{"compound": "H adatom on clean Ag(111)", "system": "areal density of adsorbates: 0.87 nm⁻²", "method": "vdW-DF2", "shortest H(adsorbate)-Ag(surface) bond length [Å]": 1.97}